{"compound": "Na2Li2ZrS2O2", "space_group": "C2/m, No. 12", "method": "MACE-MPA-0+D3(BJ) (machine-learned potential)", "mean atomic volume [Å3/atom]": 14.4}
{"compound": "Ta8Ag", "space_group": "I4/mmm, No. 139", "method": "DFT (r2SCAN)", "mean atomic volume [Å3/atom]": 18.0}
{"compound": "Pt5PdCu4", "space_group": "P4/mmm, No. 123", "method": "PET-OMat-S (machine-learned potential)", "mean atomic volume [Å3/atom]": 14.1}
{"compound": "HfSeH2", "space_group": "R3m", "method": "hybrid DFT (HSE06)", "mean atomic volume [Å3/atom]": 11.9}